DFT results

- Cs$_{2}$KZrOF$_{5}$ in I4mm: evGW0@PBEsol computed bandgap 7.83 eV
- ScSnTe in P4/nmm, at 2 GPa: HSE06 density of states N(E) averaged over approximately E$_{F}$ ± 0.2 eV 0.357 states/eV per atom
- Zr2CuAs4 in P-4m2, +0.75% biaxial strain in the (001) plane: LDA V/N 17.7 Å^3/atom
- SrZn2O3 in Immm, -4.5% biaxial strain in the (001) plane: PBEsol unit-cell parameter a 3.152 Å, cell parameter along the b axis 4.064 Å, cell length c 10.85 Å, ρ 6.365 g/cc, average distance from each atom to its closest neighbor 2.111 Å, shortest bond length from Sr to its first coordination sphere 2.572 Å